Task: estimate the HSE result for an adatom of H on free-standing monolayer WSe2 (2H) under 4% biaxial tension (remark: the same atoms are lower as another defect; such sites, shapes and spins missed their lab check).
Answer: height of the H atom above the sheet's outer atomic plane (charge 0) 0.18 Å, Bader charge of the H atom (charge 0) -0.12 e, net spin moment (charge -1) 0.0 μB, distance from the H atom to its nearest neighbour, W (charge -1) 1.67 Å, height of the H atom above the sheet's outer atomic plane (charge -1) 0.22 Å and Bader charge of the H atom (charge -1) -0.14 e